At the HSE06 ΔSCF on r2SCAN+rVV10 geometries level, a surface Hf atom (bonded to 6 O; 0.9 Å below the adsorbate-free surface's top heavy atom) beside intact adsorbed hexafluorobutadiene on clean monoclinic HfO2(001) slab (at a coverage of 0.95/nm²) (remark: its lab check passed, but had no case like this; the surface is metastable, as it has a lower form; its calibration, in a metal, may not carry over; at best metastable, as a reacted form is lower; a bond of the surface opens; less sure for a transition metal in a compound) shows a BE(Hf 4f7/2) relative to E_vac of the surface prior to adsorption (single-line experimental calibration) of 22.14 eV.